{"formula": "Al(CH3CH(CH3)O)(CH3)(ad) dissociation to Al(CH3)(ad) + CH3CH(CH3)O(ad) over Al3Ti(110) (Al termination)", "xc": "r2SCAN+rVV10//rev-vdW-DF2", "remark": "the same calculation in rev-vdW-DF2 missed its lab check; the saddle has no imaginary mode on a rigid slab", "activation energy from the adsorbed reactant [eV]": 0.60}
{"formula": "W_2 cluster on the clean m-HfO2(-111) surface", "case": "most favorable adsorption geometry found, cluster unreacted with the surface", "xc": "PBEsol", "remark": "the same calculation in r2SCAN+rVV10 missed its lab check; rests on an intact structure that is metastable against reacting with the surface", "binding energy per atom relative to isolated adatoms (positive = bound) [eV]": 1.90, "E_detach (one atom to an isolated adatom) [eV]": 3.81, "excess energy per atom relative to the bulk metal [eV]": 4.43, "binding energy per atom relative to free atoms (positive = bound) [eV]": 4.72}
{"formula": "surface reaction SiCl2* → SiCl* + Cl* on the Ni-terminated δ-Ni2Si(100) surface (axes b < a < c)", "xc": "harmonic transition-state theory on r2SCAN+rVV10//rev-vdW-DF2", "remark": "the same calculation in rev-vdW-DF2 missed its lab check on barriers", "lg(k_fwd/s⁻¹) at 200 °C": 10.9, "lg(k_fwd/s⁻¹) at 300 °C": 11.2, "lg(k_fwd/s⁻¹) at 400 °C": 11.4, "common logarithm of the rate constant of the back reaction in s⁻¹ per site, at 300 °C and unit coverages": 10.8, "log10 of the reactive sticking coefficient at 300 °C": 0.0}
{"formula": "Ta(NMe2)5 adsorbed on amorphous Si3N4 with 4.3 NH2 and 4.3 NH per nm²", "case": "molecular adsorption, coverage 0.86 nm⁻²", "xc": "r2SCAN+rVV10", "remark": "one small patch, and a learned potential made the glass; the surface is metastable, as it has a lower form", "shortest N-H···N hydrogen bond length, from surface H to acceptor N [Å]": 2.37, "largest change in Ta-N bond length on adsorption [Å]": 0.038, "largest change in C-H bond length on adsorption [Å]": -0.014}
{"formula": "a-Ir80O20", "case": "quenched from the melt", "xc": "PBEsol", "remark": "its elements have begun to separate, so it may depend on the cell's size; a learned potential made the glass", "mass density [g cm⁻³]": 18.5}
{"formula": "the sublimation 1/2 In2(C7H8NO)2(Me)4(s) → InC9H14NO(g) (C7H8NO has SMILES CC([O-])c1ccccn1)", "case": "molecular crystal, space group P2/c, 2 formula units per primitive cell, hypothetical packing copied from the Ga analogue", "xc": "r2SCAN-D4//rev-vdW-DF2", "remark": "the same calculation in rev-vdW-DF2 missed its lab check on differences between like compounds", "energy of sublimation in the static-lattice approximation [kJ/mol]": 147.6, "estimated sublimation enthalpy ΔH_sub at 298 K (static ΔE_sub − 2RT) [kJ/mol]": 142.6}
{"formula": "interstitial hydrogen near the interface of SiO2 with Si0.75Ge0.25(110) pseudomorphically strained to Si", "case": "5.2 Å into the amorphous SiO2 from interface 2, bonded to 1 O at charge +1, bonded to 1 Si at charge -1, Fermi level at the VBM of Si0.75Ge0.25, against H2 molecules", "xc": "r²SCAN", "remark": "one site in one model; not checked against measurements", "formation energy, charge state 0 [eV]": 2.30}
{"formula": "aqueous conversion of [Zn(NH2OH)(OH)(H2O)4]⁺ (octahedral, singlet, ligand bound by 1 amine N, protonated at O on N) to [Zn(NH2OH)(OH)(H2O)2]⁺ (tetrahedral, singlet, ligand bound by 1 amine N, protonated at O on N)", "case": "balanced by liquid water; ligand, in any protonation state: hydroxylamine", "xc": "ωB97M-V/SMD//B3LYP-D4 with no outer waters", "remark": "not checked against measurements", "standard Gibbs energy change at 25 °C [kJ/mol]": 4.3}
{"formula": "monoclinic HfO2(010) between TiN(001) electrodes", "case": "Hf atom (bonded to 1 H at 1.95 Å, 5 O at 2.01 to 2.50 Å and 1 N at 2.52 Å; bonded to the added H; 2.6 Å into the monoclinic HfO2(010) from the electrode's outer plane) at H on O's site (1.8 Å into the monoclinic HfO2(010) from the electrode's outer plane) in a stack", "xc": "r²SCAN", "remark": "one small model of the interface; the stack has a lower, rebuilt form", "ground-state QTAIM charge of Hf [e]": 2.61, "change in the atom's electron count on creating its core hole, for bands within about 1 eV of the Fermi level": 0.64}
{"formula": "amorphous 1:2:1 indium-gallium-zinc oxide", "case": "O atom (bonded to 3 Ga and 1 Zn; 2.93 Å from the defect) at an O vacancy (charge 0; the missing O was bonded to 1 In and 2 Ga; nearest metals Ga at 1.4 Å, In at 1.7 Å, Ga at 2.9 Å, Zn at 3.3 Å and Ga at 3.4 Å)", "xc": "r²SCAN", "remark": "such values missed their lab check; a learned potential made the glass", "¹⁷O quadrupole coupling C_Q (eQV_zz/h) [MHz]": 2.88, "asymmetry ηQ of the quadrupole coupling tensor": 0.79}
{"formula": "methylated amorphous SiO2 (a model of SiOCH), with 2.8 Si-CH3 and 1.4 OH per nm²", "case": "p-toluidine adsorbed, 1.45 nm² cell, gas at 10 Pa", "xc": "transition-state theory on r2SCAN+rVV10", "remark": "not checked against measurements; one patch of a glass that a learned potential made; the slab may have a lower form", "log10 of the fractional coverage of physisorbed or chemisorbed intact molecules in equilibrium with the gas at 250 °C, not counting reactions": -5.1}
{"formula": "SiON wet-etch step in which HF cleaves the Si-O bond of the model cluster Si(NH2)3-OSiH3 in water", "case": "3 additional explicit water molecules, 1 M etchant, associative mechanism", "xc": "DLPNO-CCSD(T)/CBS//B3LYP-D4 plus ωB97M-V/SMD solvation", "remark": "this method missed its lab check; the change with temperature is unreliable; probably overstates the barrier, as another protonated group would leave first", "log10 of the Eyring rate constant per bond (s⁻¹) at 80 °C and 1 M etchant": 0.7}